Formula	Space group	System	Method	Remark	Result
RbBa2Pt8 intermetallic	#8	-	r2SCAN	-	E_f -0.57 eV/atom
Cs3ZnVSe5	C2/m	-	r2SCAN+rVV10	-	shear elastic modulus 5 GPa; modulus of elasticity 14 GPa
Bi5As11O23	#1	-	G0W0 from r2SCAN (with r2SCAN's spin-orbit coupling added)	-	theoretical G0W0+SOC direct band gap 3.42 eV; theoretical direct QP gap minus fundamental QP gap (G_0W_0, SOC included) 0.05 eV
BiSbSiO5	#4	-	r2SCAN	-	shear elastic modulus 14 GPa; modulus of elasticity 34 GPa
scandium indium oxide Sc2InO	#63	-	r2SCAN	-	bulk modulus B 99 GPa
MgWO4·H2O	Pnma	-	r2SCAN	-	total magnetic moment per atom 0.00 μB per atom
SrCaSeS	#160	(11-20) surface	r2SCAN+rVV10	-	surface energy 1.01 J/m²
Cs2LiAlAsP	Cmce	-	r2SCAN+rVV10	-	E_f -0.78 eV/atom
MgNiIr5CdB2	#65	(010) surface	r2SCAN	-	workfunction 4.64 eV
W2ReGa intermetallic	#129	-	r2SCAN	-	shear elastic modulus 158 GPa; modulus of elasticity 398 GPa
lead indium telluride Pb3InTe4	#221	-	r2SCAN	-	shear elastic modulus 22 GPa; modulus of elasticity 55 GPa
mercury zinc tin phosphide Hg3Zn5Sn8P16	#5	-	DD-r2SCANH with spin-orbit coupling	-	theoretical band gap Eg 1.20 eV
barium copper telluride BaCu2Te2	#62	-	r2SCAN	-	volumetric mass density 6.67 g/cc; energy relative to the most stable decomposition products 28 meV/atom; cohesive energy per atom 3.74 eV/atom
ScRu3Al2	Cmmm	(100) surface	r2SCAN	on the ScRu side of (100), next to Ru and Sc	energy barrier for N2 dissociation from the molecularly adsorbed state (r²SCAN) 1.21 eV; ETS for N2 dissociation in r2SCAN -0.32 eV; r2SCAN dissociative adsorption energy of N2 (adjacent fragments) -0.85 eV
rubidium palladium hydride Rb2PdH4	#136	-	HSE06	-	theoretical Eg^dir 4.33 eV; theoretical band gap in the presence of spin-orbit coupling 4.29 eV
barium tantalum sulfide Ba3Ta2S6	#6	NM calculation	r2SCAN+rVV10	-	volumetric mass density 5.24 g/cc; cohesive energy per atom 5.57 eV/atom; density of states at the Fermi energy 0.11 per eV per atom